Calculated properties

Task: estimate the DFT-HSE06 result for Hf substituting for Cu in SrCuO2 (space group Cmcm) (1 in 8) (remark: doubtful: the cells may differ in a second way, such as a distortion that only some of them made, so their differences needn't come from the stated change).
Answer: N(E) within ~0.4 eV of EF 0.132 states/eV per atom